At the r2SCAN+rVV10 level, orthorhombic SnK2I4 [Cmmm] shows a nearest neighbours (Sn–I) of 3.20 Å and a nearest neighbours (K–I) of 3.45 Å. At the r2SCAN level, tetragonal InZnPt2Sr [I-4m2] shows a nearest neighbours (Pt–Pt) of 2.64 Å, a nearest neighbours (Pt–In) of 2.67 Å, a nearest neighbours (Pt–Zn) of 2.67 Å and a nearest neighbours (Sr–Pt) of 3.30 Å.